Calculated properties

When an Y interstitial in diamond cubic elemental silicon (space group No. 227) (charge +2, spin 1/2, about C3v symmetry, nucleus: Si with 4 Si at 2.31 to 2.35 Å, 4.86 Å from the atom with the most spin) is calculated with DD-PBE0 on HSE06 geometries (remark: the isotropic part lacks core polarization), the A_iso(²⁹Si) is -14.4 MHz and the anisotropic part b of the silicon-29 hyperfine interaction (where A∥ = a + 2b) is 0.02 MHz.